At the r2SCANh level, In2MoO6 in P42/mnm shows an electronic dielectric constant of 5.30, a lowest Γ-point optical vibrational wavenumber of 60 cm⁻¹ and a highest Γ-point phonon frequency including LO–TO splitting of 833 cm⁻¹. According to r2SCAN, MnFeSi2 in P21 has a maximum magnetic moment on an individual atom of 1.99 Bohr magnetons, a saturation magnetisation μ_0M_s of 0.81 T and a spin polarization ratio at the Fermi energy (absolute value) of 68 %. At the HSE06 level, ScNbO2(SeO3)2 in P21/c shows a calculated smallest direct band-gap energy E_g,dir of 5.05 eV, a D_calc of 3.75 g cm⁻³ and a formation energy with respect to competing phases of 58 meV atom⁻¹. At the PBEsol, with the gap widened to HSE06's level, strontium zinc oxide in Pnma shows a high-frequency dielectric constant with the band gap corrected to the HSE06 value of 3.7 and a static relative permittivity ε_r with the bandgap opened to match HSE06 of 14.0. At the r2SCAN level, TcFe5 in P-3m1 shows an average volume per atom of 12.2 A^3/atom. According to r2SCAN, a (101) slab of Zr2CoGa8 in P4/mmm (without spin polarization) has a surface formation energy of 1.21 J/m². At the r2SCAN+rVV10 level, HgAu2SiSe3S in Cm shows a magnetic moment of 0.00 μB per atom. According to r2SCAN, Sr3CaO4 in Cmmm has a magnetic moment of 0.00 μB per atom.